Calculated properties

PBE predicts that MoW₂VS₈ (Pmm2, orthorhombic) (remark: doubtful: it includes the strain energy of another functional's geometry) has an excess enthalpy over a mechanical mixture of Pmm2 W₃VS₈ and Pmm2 Mo₃VS₈ of -2.713 meV per atom.